formula & space group & system & theory & average surface stress (f_xx + f_yy)/2 (positive in tension) [N/m] \\
\hline
Ir1 O6 Sr4 (11-20) & R-3c & terminated by 2 Sr, with 2 O beneath & r²SCAN & 0.1 \\